Simulation summary

Crystal & Case & Method & Density of states within about 0.2 eV of the Fermi level [states/eV per atom] & Mean Fermi velocity [10⁵ m/s] \\
\hline
fluorite-type Al$_2$Cu & (001)-plane biaxial strain: +1.5% & SCAN & 0.271 & 11.77 \\